Computed values

W₂Ta(10-10) surface (P-3m1), 15.8 Å film; DFT-PBE; DOS near EF (about ±0.2 eV) 0.704 states/eV per atom
LaIrSi3 (I4mm), (100) surface, 8.6 Å film; DFT-PBE; DOS near EF (about ±0.2 eV) 0.458 states/eV per atom